Computed values

According to r2SCAN+rVV10, H2S on hydroxylated anatase TiO2(001) with 4.7 terminal OH per nm² (adsorbed as the whole molecule, 0.78 per square nanometre) (remark: not checked against measurements; the real surface's reconstruction is left out) has an adsorption energy (negative if bound) of -0.45 eV.

According to DFT-r2SCAN, an H on metal at interstitial H (charge -1) in amorphous In-Ga oxide (In:Ga = 1:5) (remark: such values missed their lab check, which had only other elements; a learned potential made the glass; some sites include a lasting rearrangement of the glass; most sites probably have a lower form) has a size of the quadrupole coupling C_Q of ²H (mean over 8 sites) of 0.062 MHz, a size of the quadrupole coupling C_Q of ²H (lowest of 8 sites) of 0.041 MHz, a size of the quadrupole coupling C_Q of ²H (highest of 8 sites) of 0.085 MHz and a scatter (1σ) of the size of the quadrupole coupling C_Q of ²H (over 8 sites) of 0.016 MHz.

According to PBE0-D3(BJ) on r2SCAN+rVV10 geometries, the reaction Si-N + H2O → Si-OH + H-N of one molecule with one Si-N bond in amorphous Si2N2O (at one 1.88 Å bond picked for a low transition state, with the attacked Si bonded to 4 N, and the leaving N to 3 Si at angles of 89° and 156° to the bond) (remark: a learned potential made the glass) has a theoretical gap of the cell at Γ (before the molecule comes) of 5.38 eV, a theoretical gap of the cell at Γ (with the molecule beside it, before it reacts) of 5.65 eV, a theoretical gap of the cell at Γ (at the transition state) of 5.63 eV and a theoretical gap of the cell at Γ (in the product) of 5.67 eV.

According to scalar-relativistic r2SCAN, a neutral N atom interacting with a neutral La atom in vacuum (lowest-energy electronic solution found) has a highest occupied orbital energy (0.2 Å apart) of -1.97 eV, a highest occupied orbital energy (0.25 Å apart) of -3.12 eV, a highest occupied orbital energy (0.3 Å apart) of -3.42 eV, a highest occupied orbital energy (0.35 Å apart) of -1.06 eV, a highest occupied orbital energy (0.4 Å apart) of -2.58 eV and a highest occupied orbital energy (0.45 Å apart) of -2.56 eV.